First-principles data

| compound | symmetry | method | remark | formation energy per atom [eV per atom] |
|---|---|---|---|---|
| SnGe3 | R3m, No. 160 | rMS-RPBEl | doubtful: it includes the strain energy of another functional's geometry | 0.06 |
| V2GaAlO8 | C2/m, No. 12 | WC | doubtful: it includes the strain energy of another functional's geometry | -2.55 |
| AlIn2Sb3 | Cm, No. 8 | PBEsol | - | 0.01 |
| RhPd3Ti4La2 | Amm2, No. 38 | PBEsol | doubtful: it relaxed to a cell whose proportions differ from the given one's by over 8% | -0.49 |
| PtGeSi | F-43m, No. 216 | PBEsol | - | -0.06 |
| ZnAuYLa | P4mm, No. 99 | HSE06 | - | -0.60 |
| Zn2MgAsClI2 | Pm, No. 6 | BEEF-vdW | - | -0.87 |
| GeSnO4 | Cc, No. 9 | WC | doubtful: it includes the strain energy of another functional's geometry | -1.46 |
| YKSSe | R3m, No. 160 | RPA@r2SCAN | - | -2.15 |
| AlHfSc2N | P4/mmm, No. 123 | MACE-MPA-0 (machine-learned potential) | - | -1.03 |
| AgAu5Si | P4/mmm, No. 123 | PET-OMAD-S (machine-learned potential) | - | -0.06 |
| GaTa2B | P63/mmc, No. 194 | HSE06 | - | -0.61 |